Simulation summary

Q: What does hybrid DFT (HSE06) give for a P_S center in AgSO4 in P-1 (1 in 6)?
A: The density of states N(E) averaged over approximately E_F ± 0.4 eV is 0.239 states/eV per atom.